When the sodium magnesium chloride Na2MgCl4 in Pc (spin-restricted) is calculated with r2SCAN meta-GGA, the D_calc is 1.77 g/cc.